Calculated properties

| Compound | Space group | Case | Method | Calculated band gap [eV] | experiment |
|---|---|---|---|---|---|
| Co1 Se5 Ta1 | Cmcm | +0.75% [100] uniaxial strain | HSE06 | 0.00 | - |
| silver oxide (Ag₂O) | Fd-3m | - | r2SCAN+rVV10 | 1.07 | Ag2O (Pn-3m): band gap = 1.2 eV (approximate value) |